Simulation summary

compound & space group & theory & least direct gap by G0W0 from r2SCAN [eV] & excess of the least direct gap over the band gap by G0W0 from r2SCAN [eV] & lab value \\
\hline
hexagonal CsNaAc$_{2}$O$_{4}$ & #194 & G0W0 from r²SCAN & 5.16 & 0.06 & - \\
ZnF2 & Pbcn & G0W0 from r²SCAN & 8.07 & 0.02 & ZnF2 (P42/mnm): band gap = 7.0 eV \\